At the r²SCAN+rVV10 level, the reaction N-H* + SiMe3(NHSiMe3) → N-SiMe3* + SiMe3(NH2) (SiMe3(NHSiMe3) = hexamethyldisilazane) on amorphous Si3N4 with surface densities of 4.3 NH2 and 4.3 NH per nm² (1.16 nm² cell) (remark: its edge-sharing tetrahedra may be unusually reactive; one patch of a glass that a learned potential made; the slab has a lower form) shows a length of the Si-N bond created by the reaction, measured in the product of 1.73 Å.